Calculated properties

Formula & Space group & Method & Result \\
\hline
Cs$_{2}$Li$_{2}$NpSe$_{4}$ & C2/m, #12 & r²SCAN+rVV10 & effective mass of electrons along the crystallographic b axis 2.7 mₑ; effective electron mass along a* 34 mₑ \\
Co-1212 (Sr$_{2}$YCu$_{2}$CoO$_{7}$) & - & r²SCAN+U & electron effective mass along the c axis 0.74 mₑ; effective mass of electrons along the crystallographic b axis 0.74 mₑ \\
RbKLi$_{2}$S$_{2}$ & P4mm, #99 & r2SCAN & effective mass of electrons in the (001) plane 0.42 mₑ; electron effective mass along the c axis 0.33 mₑ \\
KHoBeF$_{6}$ & P2$_{1}$/m, #11 & r2SCAN & effective mass of electrons along the crystallographic b axis 0.63 mₑ; conduction-band effective mass at 30° from the normal to the (001) plane 0.63 mₑ; electron mass 30° off the a-axis 0.72 mₑ \\